DFT results

vdW-DF run on ScVO4 (C2/c, no. 15), vanadium-site Ir, 1 in 4 finished: computed gap between filled and empty levels = 0.171 eV
DSH run on delafossite AgInO2 (R-3m, no. 166), In-site Hg, 1 in 7 finished: computed gap between filled and empty levels = 0.000 eV
PBEsol run on ordered PbS0.5Se0.25Te0.25 (P-1, no. 2), Te-site Bi, 1 in 4 finished: computed gap between filled and empty levels = 0.000 eV, computed widest gap near the Fermi level = 0.328 eV
HSE06 run on CdAl4P4Se (R3m, no. 160), Se-site Sb, 1 in 4 finished: computed gap between filled and empty levels = 0.000 eV
TM run on HgPbO3 (R-3, no. 148), neutral Pb vacancy, 40-atom cell finished: computed gap between filled and empty levels = 0.000 eV
PBEsol run on roquesite (CuInS2), Cu-site Ti, 25% Ti (remark: doubtful: the moment doesn't fit the electron count, so bands are partly filled on this k-mesh) finished: computed gap between filled and empty levels = 0.000 eV
HSE06 run on MgSc2SnO6 (R3), Cu substituting for Mg, 1 in 4 finished: computed gap between filled and empty levels = 3.146 eV, net spin moment of the cell = 1 μB, largest spin moment on one atom = 0.802 μB
HSE06 run on lonsdaleite Ge, substitutional Be, 6.25% Be finished: computed gap between filled and empty levels = 0.000 eV
PBEsol run on Co2B2O5 (P-1, no. 2) finished: computed gap between filled and empty levels = 0.049 eV
r2SCAN run on ordered Sn0.375Ge0.4375Si0.1875 (Pm, no. 6), neutral Si interstitial, 32-atom cell finished: computed gap between filled and empty levels = 0.000 eV
DD-RSH-CAM run on Sr2HgO2Br2 (C2/m, no. 12), neutral Sr vacancy, 28-atom cell finished: computed gap between filled and empty levels = 3.726 eV, net spin moment of the cell = 2 μB, largest spin moment on one atom = 0.885 μB
HSE06 run on ordered In0.375Ga0.625Sb (P3m1, no. 156) finished: computed gap between filled and empty levels = 0.148 eV